* Ti$_{2}$CrFe (space group Fm-3m): GGA-PBEsol bulk modulus 177 GPa
* HfWAu$_{8}$ (space group Cmmm): PET-MAD-S 1.6 (machine-learned potential) bulk modulus 135 GPa
* Al3BN2P2 (space group P3m1): MACE-MPA-0 (machine-learned potential) bulk modulus 118 GPa
* ordered In$_{0.6}$Ga$_{0.4}$P$_{0.4}$Sb$_{0.6}$ (space group R3m): MACE-MPA-0+D3(BJ) (machine-learned potential) bulk modulus 51 GPa
* Ba$_{2}$Au (space group P-3m1): HSE06 hybrid DFT bulk modulus 11 GPa
* Ni$_{6}$In$_{5}$Sn (space group R32): SevenNet-l3i5 (machine-learned potential) bulk modulus 104 GPa
* LaPdIn$_{2}$Si (space group Imm2): GGA-PBEsol bulk modulus 88 GPa
* ordered Hf$_{0.25}$Zr$_{0.75}$VSn (space group Amm2): SevenNet-0 (machine-learned potential) (remark: doubtful: it relaxed to a cell whose proportions differ from the given one's by over 8%) bulk modulus 84 GPa
* RaPbSeO6 (space group P312): PET-MAD-S 1.6 (machine-learned potential) bulk modulus 82 GPa
* MgAl$_{2}$Se$_{4}$ spinel: AM05 bulk modulus 66 GPa
* Na$_{3}$AsSe$_{4}$ (space group I-43m): PET-OMAD-S+D3(BJ) (machine-learned potential) bulk modulus 27 GPa
* titanium monoboride (space group Pnma): GGA-PBEsol bulk modulus 219 GPa
* TaNi$_{5}$ (space group Cmmm): HSE06 hybrid DFT bulk modulus 223 GPa
* La2SeO (space group P4/mmm): GGA-PBEsol bulk modulus 93 GPa
* KAlSeTe (space group I2$_{1}$2$_{1}$2$_{1}$): PET-MAD-S 1.6 (machine-learned potential) bulk modulus 24 GPa
* Ca$_{2}$GeTe$_{3}$ (space group P-3m1): PET-OMAD-S (machine-learned potential) bulk modulus 40 GPa
* ordered Sn$_{0.5}$Si$_{0.25}$Ge$_{0.25}$Se$_{2}$ (space group P-1): rVV10 (remark: doubtful: it relaxed to a cell whose proportions differ from the given one's by over 8%) bulk modulus 35 GPa
* NiHgF$_{6}$ (space group R-3): GGA-PBEsol bulk modulus 30 GPa
* Mg$_{3}$NBi (space group Pm-3m): GAM bulk modulus 64 GPa
* MgScPtAu (space group F-43m): HSE06 hybrid DFT bulk modulus 116 GPa
* BaY$_{2}$O$_{2}$ (space group I4/mmm): BLYP bulk modulus 36 GPa
* Zr$_{6}$CoSe$_{2}$ (space group P-62m): MACE-MPA-0 (machine-learned potential) bulk modulus 143 GPa
* Li$_{2}$SiSeS$_{2}$ (space group Cc): LC-ωPBE bulk modulus 38 GPa
* Li5PS (space group P4/mmm): SOGGA bulk modulus 45 GPa
* ordered CsLiSe$_{0.5}$Te$_{0.5}$ (space group P4mm): PET-MAD-S 1.6 (machine-learned potential) bulk modulus 19 GPa
* Mg$_{2}$YIn$_{5}$O$_{2}$ (space group I4/mmm): MACE-MPA-0 (machine-learned potential) bulk modulus 33 GPa
* HfTi$_{4}$NbN$_{6}$ (space group P4/mmm): GGA-PBEsol bulk modulus 295 GPa
* GaB$_{3}$N$_{3}$As (space group P3m1): HSE06 hybrid DFT bulk modulus 229 GPa
* Cu$_{5}$Ag$_{3}$ (space group Amm2): EAM (force field) bulk modulus 113 GPa
* Fe$_{2}$Ni$_{3}$Au (space group P4/mmm): r2SCAN meta-GGA (remark: doubtful: it relaxed to a cell whose proportions differ from the given one's by over 8%) bulk modulus 183 GPa
* Ba3Mg2Cu2As4 (space group P-3m1): GGA-PBEsol bulk modulus 54 GPa
* ScIrCoAl (space group F-43m): HSE06 hybrid DFT bulk modulus 187 GPa